Q: What does r2SCAN meta-GGA give for Sc2AlSi2 [P4/mbm]?
A: The formation energy from the elements is -0.76 eV per atom.

Q: What does optB88-vdW give for LaBr2 [#160] (+1.2% biaxial strain in the (0001) plane) (remark: doubtful: the average over energy may be far from the value at the Fermi level itself, and can even change the other way)?
A: The DOS within ~0.2 eV of EF is 1.561 states/eV per atom.

Task: estimate the PET-MAD-S 1.6 (machine-learned potential) result for BaCaNb2B8 [#71].
Answer: transverse elastic wave velocity in the polycrystal 5.198 km/s and Debye temperature (elastic) 760.1 K

Q: What does HSE06 hybrid DFT give for Al5N4Sb [#160]?
A: The DOS within ~0.2 eV of EF is 0.070 states/eV per atom.

Q: What does HSE06 hybrid DFT give for CdZn4O5 [#12] (on the lattice of MgZn4O5)?
A: The computed direct gap Eg,dir is 2.930 eV.

Task: estimate the SCAN result for AgCu3 [#47].
Answer: DOS within ~0.2 eV of EF 0.294 states/eV per atom

Q: What does WC give for anticotunnite Li2O (-1% uniaxial strain along [010])?
A: The computed band gap is 5.79 eV.
Measurements on unstrained Li2O (Fm-3m) find a band gap of 8.0 eV (single crystal).

Task: estimate the DFT (PBEsol) result for Sr2PdPtP2 [#7].
Answer: average volume per atom 21.0 Å3/atom

Task: estimate the PET-OMAD-S (machine-learned potential) result for Hg5S4Se [#82] (remark: without LO-TO splitting).
Answer: top zone-centre optical mode 273 cm-1

Q: What does DFT (PBEsol) give for RbKLiP [#186]?
A: The formation energy from the elements is -0.31 eV per atom.

Q: What does PET-OMat-S (machine-learned potential) give for Cs2K2Mg4SbP3 [I4mm]?
A: The average volume per atom is 30.1 Å3/atom.

Task: estimate the DFT (PBEsol) result for LuTaAs2 [#194].
Answer: c33 199.2 GPa, c44 100.3 GPa, νH 0.266, longitudinal sound velocity vl (polycrystalline) 4.506 km/s, transverse elastic wave velocity in the polycrystal 2.544 km/s and Debye temperature (elastic) 313.8 K